Calculated properties

| formula | space group | case | functional | heat of solution of Cu [eV] | heat of solution of Cu at saturation [eV] | change of volume by one atom of Cu [Å³] | excess of the heat at saturation over that from the element [eV] |
|---|---|---|---|---|---|---|---|
| Na$_7$Li | P4/nmm | dilute Cu solute | r2SCAN | 0.65 | 0.72 | -26.7 | 0.07 |